Computed values

Crystal	Space group	Theory	net magnetic moment μ [μB/atom]
Mn6FeInO2	Fm-3m	r2SCAN	2.50